magnesium zinc selenide Mg4ZnSe5 [R3m] | AM05 | energy of formation: -1.08 eV/atom
RbLi2F3 [I4/mmm] | PET-MAD-S 1.6+D3(BJ) (machine-learned potential) | energy of formation: -3.13 eV/atom
Pt5Au intermetallic [Cmmm] | SCAN+rVV10 (remark: doubtful: it includes the strain energy of another functional's geometry) | energy of formation: 0.06 eV/atom
Sr4Sn2TeSe5 [C2/m] | HSE06 hybrid DFT | energy of formation: -1.54 eV/atom
Ge5Sn3 [R3m] | MACE-MPA-0 (machine-learned potential) | energy of formation: 0.05 eV/atom
La2ZnHg5Si2 [Amm2] | r2SCAN meta-GGA | energy of formation: -0.34 eV/atom
Na2AlGaS3Te [P1] | DFT (PBEsol) | energy of formation: -0.96 eV/atom
magnesium titanium carbide MgTi2C [P63/mmc] | revTPSS | energy of formation: -0.52 eV/atom
TaW2Ru [F-43m] | DFT-LDA | energy of formation: -0.04 eV/atom
Ba2SrSc [P4mm] | PET-MAD-S 1.6 (machine-learned potential) | energy of formation: 0.26 eV/atom
cadmium tin selenide CdSnSe [P3m1] | DFT (PBEsol) | energy of formation: -0.22 eV/atom
lutetium nitride Lu2N [R-3m] | DFT (PBEsol) | energy of formation: -1.22 eV/atom